Q: What does HSE06 give for Ba3PtO4 (I4/mmm)?
A: The computed lowest direct bandgap is 3.07 eV.

Q: What does Boltzmann equation in the hybrid HSE06 give for rhombohedral scandium oxide (Sc$_{2}$O$_{3}$) (R$\bar{3}$c, No. 167)?
A: The off-diagonal share of the lattice thermal conductivity at 300 K in an HSE06 BTE calculation is 3.17 %, the anisotropy factor κ$_{lat}$(max)/κ$_{lat}$(min) at T = 300 K from the BTE with the HSE06 hybrid functional is 1.01, the lattice contribution to the thermal conductivity at 300 K, minimized over direction (Boltzmann equation, HSE06 hybrid functional) is 15.49 W/m·K, the mean relative phonon linewidth at 300 K (HSE06) is 1.4 % and the HSE06-BTE ⟨κ$_{l}$⟩ at 300 K is 15.55 W/m·K.
In experiments on Sc2O3 (bixbyite, Ia-3), the thermal conductivity is 16.5 W/(m K) (303 K, undoped).

Q: What does r2SCAN, quasi-harmonic to first order give for rhombohedral barium hafnium oxide Ba$_{2}$Hf$_{7}$O$_{16}$ (R$\bar{3}$, No. 148)?
A: The α$_{V}$/3 at 300 K (r2SCAN) is 7.2 ppm/K, the linear thermal expansivity α averaged from 300 K to 1000 K using the r2SCAN meta-GGA is 8.4 ppm/K, the r2SCAN Grüneisen parameter γ at 300 K is 1.67, the isochoric temperature derivative of pressure at 300 K from r2SCAN is 4.18 MPa/K, the r2SCAN a-axis CTE at 300 K is 7.7 ppm/K and the α$_{b}$ (300 K, r2SCAN) is 7.7 ppm/K.

Q: What does Boltzmann equation in r2SCAN give for orthorhombic magnesium tin sulfide Mg$_{2}$SnS$_{4}$ (Pnma, No. 62)?
A: The relative coherence contribution to the lattice thermal conductivity at 300 K (BTE, r2SCAN) is 10.68 %, the anisotropy factor κ$_{lat}$(max)/κ$_{lat}$(min) at T = 300 K from the BTE with the r2SCAN meta-GGA is 1.82, the 300 K lattice thermal conductivity (LTC) in the lowest-κ direction from r2SCAN Boltzmann transport calculations is 1.91 W/m·K, the mean phonon Γ/ω at 300 K (r2SCAN BTE) is 2.23 %, the BTE-calculated mean phonon thermal conductivity κ$_{ph}$ at 300 K using the r²SCAN functional is 2.74 W/m·K and the isotropically averaged lattice contribution to the thermal conductivity for a crystallite size of 20 nm at 300 K (DFT, r2SCAN) is 1.28 W/m·K.

Task: estimate the HSE06 result for tetragonal In4 Sb2 Se1 Sn1 (I$\bar{4}$2m, No. 121).
Answer: computed lowest direct bandgap 0.20 eV

Task: estimate the r2SCAN result for the (10$\bar{1}$2) surface plane of hexagonal LuCu$_{4}$In intermetallic (P6$_{3}$mc, No. 186).
Answer: surface energy per unit area 1.62 J/m²

Task: estimate the r2SCAN+rVV10 result for CaAl12O19 (P63/mmc).
Answer: density ρ 3.81 g/cc, decomposition energy ΔE$_{d}$ (compound minus competing phases) 5 meV atom⁻¹ and cohesive energy E$_{c}$ 6.53 eV/atom
In experiments on it, the density is 3.69 g/cm³ (hibonite).

Q: What does HSE06 give for monoclinic Gd3 O3 Sb1 (C2/m, No. 12)?
A: The computed band gap is 1.11 eV.

Q: What does r2SCAN give for orthorhombic rubidium gold oxide RbAuO$_{2}$ (Cmcm, No. 63)?
A: The computed lowest direct bandgap is 2.31 eV.

Task: estimate the r2SCAN+rVV10 result for orthorhombic GdTiO$_{3}$ (121).
Answer: surface energy per unit area 1.60 J/m²

Q: What does phonons alone in r2SCAN, at 300 K give for monoclinic dysprosium iridium selenide Dy$_{6}$IrSe$_{5}$ (C2/m, No. 12)?
A: The electron λ$_{mfp}$ (300 K, r2SCAN) is 2.8 nm.

Task: estimate the r2SCAN result for orthorhombic lanthanum manganese silicide LaMnSi$_{2}$ (170) (Cmcm, No. 63).
Answer: surface energy per unit area 1.19 J/m²